{"compound": "Ag5Zn2Al2", "space_group": "P-1", "method": "DFT-r2SCAN", "interband part of Im ε(ω) at a photon energy of 0.5 eV": 98, "interband part of Im ε(ω) at a photon energy of 0.75 eV": 59, "interband part of Im ε(ω) at a photon energy of 1 eV": 39, "interband part of Im ε(ω) at a photon energy of 1.25 eV": 25, "interband part of Im ε(ω) at a photon energy of 1.5 eV": 19, "interband part of Im ε(ω) at a photon energy of 2 eV": 19}
{"compound": "TaNi9Sn2", "space_group": "P4/mmm", "method": "DFT-r2SCAN", "interband part of Im ε(ω) at a photon energy of 0.5 eV": 31, "interband part of Im ε(ω) at a photon energy of 0.75 eV": 64, "interband part of Im ε(ω) at a photon energy of 1 eV": 61, "interband part of Im ε(ω) at a photon energy of 1.25 eV": 65, "interband part of Im ε(ω) at a photon energy of 1.5 eV": 46, "interband part of Im ε(ω) at a photon energy of 2 eV": 24}
{"compound": "orthorhombic Tb3Ru2Ge3", "space_group": "Cmcm, #63", "method": "DFT-r2SCAN", "interband part of Im ε(ω) at a photon energy of 0.5 eV": 18, "interband part of Im ε(ω) at a photon energy of 0.75 eV": 28, "interband part of Im ε(ω) at a photon energy of 1 eV": 32, "interband part of Im ε(ω) at a photon energy of 1.25 eV": 26, "interband part of Im ε(ω) at a photon energy of 1.5 eV": 22, "interband part of Im ε(ω) at a photon energy of 2 eV": 14}
{"compound": "LaPd2SnBi", "space_group": "P4/nmm", "method": "DFT-r2SCAN", "interband part of Im ε(ω) at a photon energy of 0.5 eV": 41, "interband part of Im ε(ω) at a photon energy of 0.75 eV": 34, "interband part of Im ε(ω) at a photon energy of 1 eV": 20, "interband part of Im ε(ω) at a photon energy of 1.25 eV": 15, "interband part of Im ε(ω) at a photon energy of 1.5 eV": 14, "interband part of Im ε(ω) at a photon energy of 2 eV": 15}
{"compound": "monoclinic MgAu3In", "space_group": "P2_1/m, #11", "method": "DFT-r2SCAN", "interband part of Im ε(ω) at a photon energy of 3 eV": 6.3, "interband part of Im ε(ω) at a photon energy of 5 eV": 4.1}
{"compound": "monoclinic Ag5Al6", "space_group": "C2/m, #12", "method": "DFT-r2SCAN", "interband part of Im ε(ω) at a photon energy of 0.5 eV": 145, "interband part of Im ε(ω) at a photon energy of 0.75 eV": 96, "interband part of Im ε(ω) at a photon energy of 1 eV": 74, "interband part of Im ε(ω) at a photon energy of 1.25 eV": 50, "interband part of Im ε(ω) at a photon energy of 1.5 eV": 43, "interband part of Im ε(ω) at a photon energy of 2 eV": 26}
{"compound": "orthorhombic ordered AgIn0.25Ga0.75", "space_group": "Imm2, #44", "method": "DFT-r2SCAN", "interband part of Im ε(ω) at a photon energy of 0.5 eV": 126, "interband part of Im ε(ω) at a photon energy of 0.75 eV": 69, "interband part of Im ε(ω) at a photon energy of 1 eV": 50, "interband part of Im ε(ω) at a photon energy of 1.25 eV": 40, "interband part of Im ε(ω) at a photon energy of 1.5 eV": 31, "interband part of Im ε(ω) at a photon energy of 2 eV": 21}
{"compound": "tetragonal Sc2TaPd9", "space_group": "P4/mmm, #123", "method": "DFT-r2SCAN", "interband part of Im ε(ω) at a photon energy of 0.5 eV": 5.9, "interband part of Im ε(ω) at a photon energy of 0.75 eV": 2.9, "interband part of Im ε(ω) at a photon energy of 1 eV": 8.1, "interband part of Im ε(ω) at a photon energy of 1.25 eV": 13, "interband part of Im ε(ω) at a photon energy of 1.5 eV": 27, "interband part of Im ε(ω) at a photon energy of 2 eV": 43}